Crystal; Space group; Theory; Calculated VBM–CBM gap [eV]
N₂S₃Cl₂ (thiodithiazyl dichloride); P2₁; r2SCAN+rVV10; 1.70